Simulation summary

Compound	Space group	System	experimental value	Method	Result
monoclinic As1 Ga2 In8 P3 Sb6	Pm, monoclinic	-	-	PBEsol	alloy formation enthalpy from the R3m parent compounds GaIn4As2Sb3 and GaIn4P2Sb3 0.258 meV atom⁻¹
alpha-NiMoO4	C2/m	Mg substituting for Ni (site 1 of 2), 1 in 4	undoped NiMoO4 (C2/m): optical gap = 2.81 eV (powder, UV-Vis diffuse reflectance)	N12-SX	theoretical largest energy gap near the Fermi level 3.795 eV; theoretical energy separation between the highest filled and lowest empty states 3.795 eV; total magnetization of the cell 6 μ_B; highest spin magnetic moment among all atomic sites 1.699 μ_B